Computed values

formula	symmetry	case	functional	remark	result
a-InGaZnO4 (cooling rate 3 K/ps)	-	O atom (bonded to 2 In and 1 Ga; 2.03 Å from the defect) at interstitial H (charge +1; as a hydroxyl; nearest metals Ga at 2.3 Å, Ga at 2.4 Å, In at 2.6 Å, Ga at 3.0 Å and Ga at 3.0 Å)	DFT (r2SCAN)	not checked against measurements; a learned potential made the glass; without the cell's charged background, about 0.2 eV higher per unit of positive charge; with the core hole its sign may differ	O 1s binding energy shift without final-state effects, relative to the O average in the defect-free film 0.14 eV; O 1s BE shift (initial state only, same atom, defective minus pristine) 0.10 eV
O solute at the (10-12)[1-210] symmetrical tilt grain boundary in hcp Ru	-	substitutional at a Ru site 2.6 Å from the GB plane, one solute per 0.69 nm²	DFT (r2SCAN)	this method missed its lab check	energy change on moving the solute from an interstitial site in bulk Ru to the segregation site -0.45 eV
densified a-SiO2	-	one NO molecule, most favorable site in one cell, center to nearest glass atom 2.85 Å before insertion, shortest contact after insertion 2.70 Å for N–O	rev-vdW-DF2 on r2SCAN+rVV10 geometries	not checked against measurements; the glass is a bond-switching model; the search can miss sites where the gas takes an electron or reacts	solution energy E_sol (gas-phase reference, negative = bound) -0.20 eV
c-silicon	-	Zr in an interstitial position (Zr_i), charge 0, spin 1, about C3v symmetry, nucleus: Si with 4 Si at 2.31 to 2.49 Å and 1 Zr at 2.48 Å, 2.48 Å from the atom with the most spin	PBEsol on HSE06 geometries	the ground state is unsure; not fully relaxed; the isotropic part lacks core polarization	Si-29 contact hyperfine constant 4.35 MHz; ²⁹Si anisotropic hyperfine parameter b (with A∥ = a + 2b) 0.02 MHz
monoclinic HfO2	P21/c	interstitial Hf, charge +1, spin 1/2, about C1 symmetry, nucleus: Hf with 7 O at 2.11 to 2.47 Å and 2 Hf at 2.56 to 2.72 Å, part of the defect and with the most spin	r2SCAN on HSE06 geometries	-	spin density integrated over the atom's Voronoi cell 0.349 electrons
the reaction MoCl* → Mo* + Cl* on Mo(321)	-	-	harmonic transition-state theory on RPBE//rev-vdW-DF2	-	log10 k_fwd (s⁻¹) at 200 °C 10.3; log10 k_fwd (s⁻¹) at 300 °C 10.8; log10 k_fwd (s⁻¹) at 400 °C 11.1; base-10 logarithm of the per-site reverse rate constant in s⁻¹ at 300 °C and unit coverages 9.4